Calculated properties

ordered Mg0.5Cd0.5O in P4/mmm, #123 | LDA (remark: doubtful: it includes the strain energy of another functional's geometry) | CdO–MgO mixing energy (Fm-3m endmembers as reference) 115.5 meV/atom